Simulation summary

- ReAg63Al8 [I4/mmm]: r2SCAN meta-GGA formation energy from the elements 0.00 eV/atom